Simulation summary

BiCl3 (R-3, no. 148) by r2SCAN+rVV10 -> mass per unit volume 4.23 g/cm3, atomisation energy per atom 2.79 eV per atom [measured: BiCl3 (Pna21): cohesive energy = 951.2 kJ/mol (298 K, standard enthalpy of atomisation); BiCl3 (phase not stated): density = 4.7 g/cm³ (298 K)]
antifluorite Li2O by HSE06 -> theoretical lowest direct bandgap 7.16 eV
InOI (Pmmn, no. 59) by a calculation of effective masses (r2SCAN on HSE06+D3's structure, without spin-orbit coupling) -> mh* along the lightest direction 0.36 m_e, highest hole effective mass in any crystal direction 33.36 m_e, splitting between the top two valence bands at the VBM 0.22 eV, smallest vertical gap to the next band up among states near the conduction band edge 2.08 eV, smallest separation ΔE_min to the next band for near-edge hole states 0.00 eV
NiSi5P4 (I-4, no. 82) by r2SCAN -> formation energy -0.23 eV per atom